compound; system; functional; remark; stable charge state throughout the Ge band gap [e]
O-vacancy defect near the interface between GeO2 and Ge(001); interface 1, depth 1.9 Å into a-GeO2, 2 germanium neighbors; DFT (r2SCAN); "one site in one model; shallow levels aren't counted"; 0.00
an O vacancy near the interface of SiO2 on Ge(001); 5.3 Å into the amorphous SiO2 from interface 2, at a site bonded to 2 Si; TASK; "one site in one model; shallow levels aren't counted"; 0.00
interstitial H near the interface of pseudomorphic Ge on Si(001); 0.0 Å into the Si from interface 1, bonded to 1 Ge + 1 Si at charge +1, bonded to 1 Si at charge -1; TASK; "one site in one model; shallow levels aren't counted"; -1